| crystal | symmetry | theory | theoretical band gap [eV] |
|---|---|---|---|
| InSi₈P | R3m | HSE06 | 1.07 |
| ZrMoO₅ | P4/nmm | rev-vdW-DF2 | 1.96 |